r2SCAN run on Ag₃Li₄ (Immm) finished: shear modulus = 15 GPa, Young's modulus = 39 GPa